4H-silicon carbide (P63mc), Mg–Mg complex (MgSi–MgSi), 4H polytype, charge 0, spin 2, on the hexagonal site of Si and the quasi-cubic site of Si, about C1 symmetry, nucleus: Mg with 4 C at 2.05 to 2.15 Å, part of the defect, 2.09 Å from the atom with the most spin | HSE06 (remark: a state with opposed spins is lower; the ground state is unsure; the isotropic part lacks core polarization) | isotropic HFCC of magnesium-25 3.10 MHz | anisotropic ²⁵Mg hyperfine coupling constant b (A∥ = a + 2b) -0.69 MHz
MgO (Fm-3m), Li on Mg's site next to Sc on Mg's site, charge +1, spin 1/2, about Cs symmetry, nucleus: Mg with 6 O at 2.01 to 2.21 Å, 2.21 Å from the atom with the most spin | DD-PBE0 on HSE06 geometries (remark: HSE06, which gave the structure, may spread the hole too far; the isotropic part lacks core polarization) | isotropic HFCC of magnesium-25 6.44 MHz | anisotropic ²⁵Mg hyperfine coupling constant b (A∥ = a + 2b) -0.78 MHz
rutile TiO2 (P42/mnm), Mg on Ti's site next to a vacancy of O, charge +1, spin 1/2, about C1 symmetry, nucleus: Mg with 5 O at 1.95 to 2.02 Å, part of the defect, 2.0 Å from the atom with the most spin | HSE06 (remark: this charge is never the stable one; the isotropic part lacks core polarization) | isotropic HFCC of magnesium-25 3.45 MHz | anisotropic ²⁵Mg hyperfine coupling constant b (A∥ = a + 2b) -0.29 MHz
monoclinic gallium(III) oxide, Mg–Si complex (MgGa–SiGa), charge +1, spin 1/2, on the Ga site with 4 O at a mean 1.84 Å and the Ga site with 6 O at a mean 2.00 Å, about C1 symmetry, nucleus: Mg with 6 O at 2.00 to 2.14 Å, part of the defect, 2.14 Å from the atom with the most spin | PBEsol on HSE06 geometries (remark: the isotropic part lacks core polarization) | isotropic HFCC of magnesium-25 1.50 MHz | anisotropic ²⁵Mg hyperfine coupling constant b (A∥ = a + 2b) -0.15 MHz
h-boron nitride, Mg–vacancy complex (MgB–VN), at the measured lattice, charge -1, spin 1/2, about Cs symmetry, nucleus: Mg with 3 N at 1.91 to 2.34 Å, part of the defect, 2.36 Å from the atom with the most spin | PBEsol on HSE06 geometries (remark: the isotropic part lacks core polarization) | isotropic HFCC of magnesium-25 -27.7 MHz | anisotropic ²⁵Mg hyperfine coupling constant b (A∥ = a + 2b) -1.49 MHz
monoclinic HfO2 (P21/c), Mg on Hf's site next to N on O's site, charge 0, spin 1/2, on the O site with 3 Hf at a mean 2.08 Å, about C1 symmetry, nucleus: Mg with 6 O at 2.01 to 2.29 Å and 1 N at 2.37 Å, part of the defect, 2.37 Å from the atom with the most spin | r2SCAN on HSE06 geometries (remark: the isotropic part lacks core polarization) | isotropic HFCC of magnesium-25 2.61 MHz | anisotropic ²⁵Mg hyperfine coupling constant b (A∥ = a + 2b) -0.29 MHz
α-quartz SiO2 (P3221), Ge on Si's site next to Mg on Si's site, charge -1, spin 1/2, about C1 symmetry, nucleus: Mg with 4 O at 1.83 to 1.97 Å, part of the defect, 1.97 Å from the atom with the most spin | HSE06 (remark: HSE06, which gave the structure, may spread the hole too far; the isotropic part lacks core polarization) | isotropic HFCC of magnesium-25 3.72 MHz | anisotropic ²⁵Mg hyperfine coupling constant b (A∥ = a + 2b) 0.13 MHz
bixbyite In2O3 (Ia-3), Al on In's site next to Mg on In's site, charge 0, spin 1/2, on the In site with 6 O at a mean 2.18 Å and the In site with 6 O at a mean 2.19 Å, about C1 symmetry, nucleus: Mg with 5 O at 2.01 to 2.28 Å, part of the defect, 2.6 Å from the atom with the most spin | HSE06 (remark: a lower, rearranged state exists; the isotropic part lacks core polarization) | isotropic HFCC of magnesium-25 3.71 MHz | anisotropic ²⁵Mg hyperfine coupling constant b (A∥ = a + 2b) -0.17 MHz
ordered Hf0.5Zr0.5O2 (Pc), Mg–Y complex (MgHf–YHf), polar orthorhombic phase, Hf and Zr in alternate (001) planes, charge 0, spin 1/2, about C1 symmetry, nucleus: Mg with 6 O at 1.98 to 2.32 Å, part of the defect, 3.04 Å from the atom with the most spin | PBEsol on HSE06 geometries (remark: a lower, rearranged state exists; the isotropic part lacks core polarization) | isotropic HFCC of magnesium-25 0.25 MHz | anisotropic ²⁵Mg hyperfine coupling constant b (A∥ = a + 2b) -0.10 MHz
GaN (gallium nitride), Ca–Mg complex (CaGa–MgGa), charge -1, spin 1/2, about Cs symmetry, nucleus: Mg with 4 N at 2.01 to 2.09 Å, part of the defect, 2.09 Å from the atom with the most spin | r2SCAN on HSE06 geometries (remark: the isotropic part lacks core polarization) | isotropic HFCC of magnesium-25 3.53 MHz | anisotropic ²⁵Mg hyperfine coupling constant b (A∥ = a + 2b) -0.28 MHz
β-silicon nitride (P63/m), Al–Mg complex (AlSi–MgSi), charge 0, spin 1/2, about C1 symmetry, nucleus: Mg with 4 N at 1.91 to 2.05 Å, part of the defect, 2.05 Å from the atom with the most spin | r2SCAN on HSE06 geometries (remark: the isotropic part lacks core polarization) | isotropic HFCC of magnesium-25 2.27 MHz | anisotropic ²⁵Mg hyperfine coupling constant b (A∥ = a + 2b) -0.13 MHz
AlN (aluminum nitride), Ge–Mg complex (GeAl–MgAl), charge +1, spin 1/2, about Cs symmetry, nucleus: Mg with 4 N at 1.99 to 2.20 Å, part of the defect, 2.2 Å from the atom with the most spin | PBEsol on HSE06 geometries (remark: the isotropic part lacks core polarization) | isotropic HFCC of magnesium-25 3.62 MHz | anisotropic ²⁵Mg hyperfine coupling constant b (A∥ = a + 2b) -1.33 MHz
monoclinic ZrO2 (P21/c), Mg on Zr's site next to Ta on Zr's site, charge -2, spin 1/2, about C1 symmetry, nucleus: Mg with 6 O at 2.04 to 2.28 Å, part of the defect, 3.17 Å from the atom with the most spin | HSE06 (remark: the isotropic part lacks core polarization) | isotropic HFCC of magnesium-25 -1.17 MHz | anisotropic ²⁵Mg hyperfine coupling constant b (A∥ = a + 2b) -0.13 MHz
tetragonal STO (I4/mcm), Mg–H complex (Mg_{Ti}–H_{i}), charge 0, spin 1/2, about C1 symmetry, nucleus: Mg with 6 O at 1.96 to 2.09 Å and 1 H at 2.00 Å, part of the defect, 2.05 Å from the atom with the most spin | DD-PBE0 on HSE06 geometries (remark: this charge is never the stable one; some of the distortion may be the host's own; the isotropic part lacks core polarization) | isotropic HFCC of magnesium-25 1.95 MHz | anisotropic ²⁵Mg hyperfine coupling constant b (A∥ = a + 2b) -0.24 MHz
C (Fd-3m), B on C's site next to Mg on C's site, charge +1, spin 1, about C3v symmetry, nucleus: Mg with 1 B at 1.87 Å and 11 C at 1.92 to 2.57 Å, part of the defect, 1.92 Å from the atom with the most spin | DD-PBE0 on HSE06 geometries (remark: the isotropic part lacks core polarization) | isotropic HFCC of magnesium-25 17.3 MHz | anisotropic ²⁵Mg hyperfine coupling constant b (A∥ = a + 2b) 2.44 MHz